transition-state theory on r2SCAN+rVV10 (no better than guessing on published processes) run on clean Mo(110) vs. amorphous SiO2 with 4.1 OH/nm², initial uptake of tetrakis(dimethylamido)molybdenum after the inhibitor (dimethylamino)trimethylsilane (100 Pa; a layer with a one-molecule gap in each cell wherever it stays), p_precursor = 10 Pa (remark: this method missed its lab check on sticking probabilities; first steps on ideal surfaces, not a film's selectivity; one patch of a glass that a learned potential made; the slab has a lower form; this approach missed its lab check on selectivity; uptake on Mo(110) may be too high; uptake on SiO2 is rough) finished: log10 of the uptake rate ratio of Mo(110) to SiO2 at 150 °C = 13.0, log10 of the uptake rate ratio of Mo(110) to SiO2 at 250 °C = 12.2